compound, symmetry, case, theory, remark, quadrupole coupling eQVzz/h of ¹⁷O [MHz], net spin on the atom (in its Voronoi cell) [electrons]
hafnium oxide (HfO2), "Pca21, orthorhombic", "C_O, charge +3, spin 1/2, on the O site with 4 Hf at a mean 2.18 Å, about C1 symmetry, nucleus: O with 4 Hf at 2.11 to 2.33 Å, 2.71 Å from the atom with the most spin", r²SCAN on HSE06 geometries, the electron may be partly the host's own, -0.81, 0.040